DFT results

| formula | theory | remark | Allen-Feldman thermal conductivity at 300 K [W/(m K)] | thermal diffusivity at 300 K [mm²/s] |
|---|---|---|---|---|
| glassy TeO$_2$–Li$_2$O (80 mol% TeO$_2$, 20 mol% Li$_2$O) | r2SCAN+rVV10 | a learned potential made the glass; this method failed its lab check; its conductivities tend to be low | 0.515 | 0.239 |